Computed values

Crystal  Symmetry  System  Theory  Result
ruthenium aluminide (RuAl)  P2/m  at the lattice parameters of AgAl  r2SCAN+SOC  DOS near EF (about ±0.2 eV) 0.933 states/eV per atom
rock-salt zinc(II) selenide  -  -  WC  DOS near EF (about ±0.2 eV) 0.362 states/eV per atom; Fermi velocity averaged over the Fermi surface 4.885 10⁵ m/s
HfWSi  Ima2  -  r²SCAN  DOS near EF (about ±0.2 eV) 0.476 states/eV per atom; direction-averaged ωp 2.799 eV; direction-averaged ρλ 23.29 10⁻¹⁶ Ω m²
CaPdGa₂Ge  I4mm  -  r2SCAN-L  DOS near EF (about ±0.2 eV) 0.305 states/eV per atom